Sr$_2$CaGe$_2$N$_2$ (P2$_1$/m) by r2SCAN meta-GGA -> mass density 4.32 g cm⁻³, energy relative to the most stable decomposition products 22 meV per atom, cohesive energy (E$_{coh}$) 4.12 eV/atom, electronic DOS g(E$_F$) 0.14 per eV per atom
La$_6$YCd (P4mm) by r2SCAN meta-GGA -> formation enthalpy -0.12 eV/atom
HfNb$_4$Mo (P$\bar{3}$m1) by r2SCAN meta-GGA -> average volume per atom 18.1 Å^3/atom
Cs$_2$GaAlSe$_4$ (C2) by HSE06 hybrid DFT -> computed smallest direct gap 3.57 eV